Crystal & System & Functional & Remark & Result \\
\hline
bare Cu(111) & As atom (bonded to 3 C, and to Cu of the surface) of intact adsorbed AsMe3, coverage 1.14 per nm² & RPBE ΔSCF on r2SCAN+rVV10 geometries & not checked against measurements & core-level As 3d5/2 binding-energy shift (relative to As bonded to 3 C in gaseous AsMe3, after adding the adsorbate-free surface's work function) -0.57 eV \\
bare GaAs(110) & surface As atom (bonded to 3 Ga, and to Al of the adsorbate; 0.2 Å below the adsorbate-free surface's top heavy atom) beside intact adsorbed AlMe3, coverage 0.74 per nm² & r2SCAN ΔSCF on r2SCAN+rVV10 geometries & its lab check passed, but had no case like this & As 3d5/2 CLS relative to the substrate component 0.23 eV; initial-state part of BE(As 3d5/2) − BE(substrate As 3d5/2) 0.05 eV; final-state (screening) contribution to the As 3d5/2 binding energy shift from the substrate line 0.18 eV \\